First-principles data

When gaseous MoO(OMe)2 (name: dimethoxooxomolybdenum) is calculated with B2GP-PLYP-D3(BJ)//ωB97X-D3(BJ) (remark: a ground state's spin is unsure), the singlet–triplet electronic energy gap (E_T − E_S) is 0.15 eV.

We ran B2GP-PLYP-D3(BJ)//ωB97X-D3(BJ) on gaseous Ru(C2H4)(CO) (name: carbonyl(ethylene)ruthenium) (remark: a ground state's spin is unsure) and found that its singlet–triplet electronic energy gap (E_T − E_S) is 0.39 eV.

When gaseous ZrOF⁻ (singlet, anion of: fluorooxozirconium) is calculated with ωB97M-V//ωB97X-D3(BJ), the singlet–triplet electronic energy gap (E_T − E_S) is 0.56 eV.

When gaseous Hf(NMe2)⁺ (singlet, cation of: (dimethylamido)hafnium) is calculated with ωB97M-V//ωB97X-D3(BJ), the singlet–triplet electronic energy gap (E_T − E_S) is 0.65 eV.

We ran B2GP-PLYP-D3(BJ)//ωB97X-D3(BJ) on gaseous ScMe2⁻ (singlet, anion of: dimethylscandium) and found that its singlet–triplet electronic energy gap (E_T − E_S) is 0.51 eV.

We ran B2GP-PLYP-D3(BJ)//ωB97X-D3(BJ) on gaseous Ir(C2H4)(CO)⁺ (singlet, cation of: carbonyl(ethylene)iridium) and found that its singlet–triplet electronic energy gap (E_T − E_S) is 0.65 eV.

When gaseous MoCp2F2 (name: bis(cyclopentadienyl)difluoromolybdenum) is calculated with PBE0-D3(BJ)//ωB97X-D3(BJ), the singlet–triplet electronic energy gap (E_T − E_S) is 0.42 eV.

We ran PBE0-D3(BJ)//ωB97X-D3(BJ) on gaseous RuH(CO)2⁻ (singlet, anion of: dicarbonylhydridoruthenium) and found that its singlet–triplet electronic energy gap (E_T − E_S) is 0.42 eV.